When a surface O atom (bonded to 3 Hf, and to Hf of the adsorbate; 0.4 Å below the adsorbate-free surface's top heavy atom) beside intact adsorbed Hf(NEtMe)4 on pristine (-111) facet of m-HfO2 (coverage 0.76 per nm²) is calculated with r2SCAN+rVV10, the d_min(O–Hf) is 2.18 Å, the largest bonded O–Hf distance is 2.33 Å and the surface–adsorbate O–Hf bond length is 2.39 Å.